a free-standing (100) film of 6 cation layers cut from polar orthorhombic (Pca21) HfO2, polar axis c, with 3 H2O taken up on each face per 25 Å² cell / r2SCAN+rVV10 (remark: not checked against measurements; some molecules are loosely bound and turn easily; sensitive to the arrangement of H; the k-mesh can miss a band edge) / electron affinity (EA) from the bulk conduction band minimum, higher-vacuum-level face 1.45 eV / EA (bulk band edge, lower-vacuum-level surface) 1.41 eV
t-Hf<sub>0.5</sub>Zr<sub>0.5</sub>O<sub>2</sub> (001) slab in vacuum (P42/nmc, 6 cation layers), indexing cell: 3.6 × 3.6 × 5.2 Å, cation order: alternating Hf/Zr planes, biaxial strain: -3%, adsorbates: none / one-shot HSE06 on r2SCAN+rVV10 orbitals and geometries (remark: not checked against measurements; the k-mesh can miss a band edge) / electron affinity (EA) based on the bulk conduction band edge, averaged over the top and bottom surfaces 2.73 eV
free-standing θ-Al<sub>2</sub>O<sub>3</sub>(-201) slab (C2/m) with 8 cation layers, clean slab, indexed to a 11.8 × 2.9 × 5.6 Å bulk cell / one-shot HSE06 on r2SCAN+rVV10 orbitals and geometries (remark: not checked against measurements; the k-mesh can miss a band edge) / electron affinity (EA) based on the bulk conduction band edge, averaged over the top and bottom surfaces 2.57 eV
free-standing (010) slab of antipolar orthorhombic (Pbca) ZrO<sub>2</sub> with 6 cation layers, +1.5% biaxially strained bare slab, indexed to a 10.1 × 5.3 × 5.1 Å cell / r2SCAN+rVV10 (remark: not checked against measurements; the k-mesh can miss a band edge) / electron affinity (EA) based on the bulk conduction band edge, averaged over the top and bottom surfaces 4.54 eV